DFT results

2H-AlN, gold on the aluminum site (AuAl), charge 0, spin 1, about C1 symmetry, nucleus: Al with 4 N at 1.88 to 1.90 Å, 3.12 Å from the atom with the most spin by DD-PBE0 on HSE06 geometries → ²⁷Al quadrupolar coupling constant 3.20 MHz, spin density integrated over the atom's Voronoi cell 0.001 electrons
Rh interstitial in a-Ta2O5, charge state 0, ground-state site in each structural model, averaged over models by PBEsol on r²SCAN geometries (remark: not checked against measurements; a learned potential made the glass) → solution energy referenced to bulk Rh 2.62 eV, solution energy (atomic Rh reference) -4.05 eV
In-on-Hf substitutional defect near the amorphous HfO2/amorphous In3GaZn2O8 heterointerface, in a-HfO2 at 1.2 Å from interface 1, site with 6 bonds to O, EF set at the a-In3GaZn2O8 valence-band edge, against tetragonal In and hcp Hf phases by HSE06 (remark: one site in one model; a hybrid's energy for a metal is a doubtful reference; not checked against measurements) → defect formation energy E_f for q = 0 8.23 eV, defect formation energy E_f for q = -1 7.97 eV
aqueous conversion of [Al(C8H4O4)(H2O)4]⁺ (octahedral, singlet, ligand bound by 2 carboxyl O) to [Al(C8H5O4)(OH)(H2O)4]⁺ (octahedral, singlet, ligand bound by 1 carboxyl O, protonated at carboxyl O), balanced by liquid water; ligand, in any protonation state: phthalate by ωB97M-V/SMD//B3LYP-D4 with no outer waters (remark: not checked against measurements) → standard ΔG at 25 °C 13.5 kJ/mol
α-cristobalite SiO2(101) slab with 4.9 single Si–OH groups per square nanometer of surface, reaction O-BCl(OH)* + H2O → O-B(OH)2* + HCl (co-reactant's ligand exchange; following O-H* + BCl3 → O-BCl2* + HCl and then O-BCl2* + H2O → O-BCl(OH)* + HCl; the grafted B is bonded to one O of the surface), A_cell = 1.63 nm² by transition-state theory on r²SCAN+rVV10 (remark: this method missed its lab check on barriers) → log10 of the barrier-crossing rate in s⁻¹ per vacant site from the gas phase at 300 °C and 1 Torr 4.8, log10 of the barrier-crossing rate in s⁻¹ per vacant site from the gas phase at 400 °C and 1 Torr 4.3, common logarithm of the rate coefficient in s⁻¹ for reaction from the adsorbed state at T = 100 °C 8.6, common logarithm of the rate coefficient in s⁻¹ for reaction from the adsorbed state at T = 200 °C 9.3, common logarithm of the rate coefficient in s⁻¹ for reaction from the adsorbed state at T = 300 °C 9.8, common logarithm of the rate coefficient in s⁻¹ for reaction from the adsorbed state at T = 400 °C 10.1
individual Mn atom on an uncovered RuAl(110) substrate by rev-vdW-DF2 → nearest Ru neighbor distance in the transition-state geometry of the most favorable hop 2.34 Å, hTS of the easiest hop (zero at the clean surface's outermost atom) 2.04 Å, Bader charge at the transition state of the lowest-barrier hop 0.31 e, abs(ms) of the adatom from Hirshfeld partitioning, saddle point of the lowest-barrier hop 4.38 μ_B
the aqueous cleavage of the Sc-O bond of Sc(OH)F(H2O)-OSc(OH)2(H2O) (a cluster model of Sc2O3) by H2O2 (keeping its O-O bond), 3 further explicit waters, etchant at 1 mol/L, a path on which the metal first binds the new group by ωB97M-V/C-PCM//B3LYP-D4 (remark: this method missed its lab check; includes the metal's uptake of water; the metal may hold too few waters; forms with a further bridge, which can be much lower, were left out) → Gibbs free energy of the reactant complex relative to the separated reactants at 25 °C -100.9 kJ/mol, Gibbs free energy change at 25 °C from the separated reactants to transition state 1 (Sc-O bond-forming step) -83.4 kJ/mol, free energy of intermediate 1 (bond not yet cleaved, new ligand other than water bound to the metal) at 25 °C with respect to the separated reactants -115.4 kJ/mol, ΔG of the second intermediate vs. separated reactants (bond intact, new ligand other than H2O on the metal, 25 °C) -119.9 kJ/mol, ΔG‡ for Sc-O bond cleavage via TS3 measured from the separated reactants at 25 °C -73.4 kJ/mol, ΔG(separated reactants → product complex) at 25 °C -97.5 kJ/mol
cubic Ag in Fm-3m, #225, one nitrogen atom captured by a single vacancy by PBEsol on rescaled r²SCAN geometries (remark: not checked against measurements; a site further from the vacancy may bind it more) → base-10 logarithm of the number of vacancies per host atom needed to bind half of the nitrogen atoms at 100 °C -2.9, base-10 logarithm of the number of vacancies per host atom needed to bind half of the nitrogen atoms at 400 °C -2.0, base-10 logarithm of the number of vacancies per host atom needed to bind half of the nitrogen atoms at 800 °C -1.6
amorphous In-Ga oxide (In:Ga = 1:1), O atom (bonded to 2 In and 1 Ga at 1.81 to 2.18 Å), defect-free, quenched sample 7 by r²SCAN (remark: such values missed their lab check; a learned potential made the glass) → nuclear quadrupole coupling constant C_Q of ¹⁷O 6.64 MHz, EFG asymmetry parameter η 0.05
the reaction AlH(CH3)2* → Al(CH3)2* + H* on Al/Ni-terminated NiAl(110) precovered with 3.2 CH2CHCH2 per nm², 0.94 nm² cell by optB88-vdW//rev-vdW-DF2 (remark: the same calculation in rev-vdW-DF2 missed its lab check on clean surfaces' barriers) → energy barrier for the surface reaction from the adsorbed initial state 0.33 eV, saddle-point energy with respect to the gaseous reactant -1.42 eV, ETS(covered) − ETS(clean), both relative to the gas phase 0.22 eV
a-Ga-Zn-O (cation ratio Ga:Zn = 2:1), Zn atom (neighbours O at 1.95, 1.99 and 2.01 Å; H at 1.76 Å; nearest metal Ga at 3.00 Å; 1.76 Å from the defect) at an O vacancy holding one H (charge 0; as H on metal; the missing O was bonded to 2 Ga and 1 Zn; nearest metals Ga at 1.8 Å, Zn at 2.0 Å, Ga at 2.4 Å, Ga at 2.6 Å and Zn at 3.2 Å) by LAK on r²SCAN geometries (remark: a learned potential made the glass; it may ionize in a larger cell; this form is never the stable one in HSE06) → Ns↑ − Ns↓ in the atom's PAW sphere 0.015 electrons, p contribution to the atom's net spin in its projector augmented-wave (PAW) sphere 0.018 electrons, atomic d spin population ρd within the PAW radius 0.006 electrons
α-phase Al2O3(0001) surface after hydroxylation, with an areal density of bridging OH of 15.3 nm⁻², reaction O-H* + (O)2Al(OiPr)* → (O)3Al* + iPrOH (later ligand exchange; following O-H* + AlMe2(OiPr) → O-AlMe(OiPr)* + CH4 and then O-H* + O-AlMe(OiPr)* → (O)2Al(OiPr)* + CH4; the grafted Al is bonded to two O and one OH of the surface), in-plane supercell area 1.37 nm² by rev-vdW-DF2//r²SCAN+rVV10 (remark: not checked against measurements) → overall reaction energy, products separated 1.77 eV, ΔE_rxn (adsorbed products, before desorption) 0.40 eV, energy cost of desorbing the gaseous product from the surface 1.37 eV
reaction TiCl4(g) + 2 SiH3CH3(g) → TiSi2(s) + 2 CH4(g) + 4 HCl(g) by RPBE//rev-vdW-DF2 (remark: this method missed its lab check, putting depositions too far uphill) → reaction energy from total electronic energies 2.45 eV, reaction free energy at 200 °C with each gas at 1 bar 0.93 eV, reaction free energy at 300 °C with each gas at 1 bar 0.60 eV, reaction free energy at 400 °C with each gas at 1 bar 0.28 eV
ferroelectric orthorhombic HfO2, strontium-tantalum pair (SrHf–TaHf), charge 0, spin 1/2, about C1 symmetry, nucleus: Ta with 7 O at 1.85 to 2.27 Å, part of the defect, 3.71 Å from the atom with the most spin by PBEsol on HSE06 geometries (remark: this charge is never the stable one; the electron may be partly the host's own) → spin density integrated over the atom's Voronoi cell 0.000 electrons
bare GaN (10-10) substrate, Ta atom (bonded to 5 Cl, and to 2 N of the surface) of intact adsorbed TaCl5, surface concentration Γ = 1.01 nm⁻² by HSE06 ΔSCF on r²SCAN+rVV10 geometries (remark: not checked against measurements; partly dissociated, with a bond stretched by over 18%; less sure, as electrons probably drifted into a level that the hole pulls down; less sure for a transition metal in a compound) → EB(Ta 4f7/2) − EB(Ta 4f7/2 of Ta bonded to 5 Cl in gas-phase TaCl5) -2.47 eV
V_O near the SiO2/polar-face 4H-SiC interface (model 3), 5.2 Å deep in a-SiO2 on C-face 4H-SiC (000-1), interface 2, 2 Si neighbours by HSE06 (remark: one site in one model; a metastable level; not converged with the cell's size; this method missed its lab check) → Et − Ev (+2/+1), 4H-SiC 1.12 eV, depth of the +2/+1 charge transition level below the conduction band edge of 4H-SiC 2.01 eV, E(+2/+1) − EV, with EV of amorphous SiO2 3.62 eV, EC − Et (+2/+1, a-SiO2) 3.86 eV